First-principles data

S on the Si site at the coincidence interface between tetragonal MoSi2(110) and Ta-terminated TaN(0001) in the WC structure, 0.71 nm² of interface per solute atom, surface cell ratio 4:9, relative rotation 0.1°, residual TaN strain 2.8% / 2.5%
functional: r2SCAN
remark: not checked against measurements; an idealized interface, with no sites tried inside the TaN; the host has moments that may be an artifact; the conductor would break within itself first
free surface segregation energy, bulk MoSi2 substitutional site → MoSi2 fracture surface (negative when surface-bound): -2.74 eV